Task: estimate the HSE06 result for MoW2Se3Te3 [Cm] (remark: doubtful: it includes the strain energy of another functional's geometry).
Answer: mixing enthalpy with respect to R3m MoSeTe and R3m WSeTe -2.136 meV atom⁻¹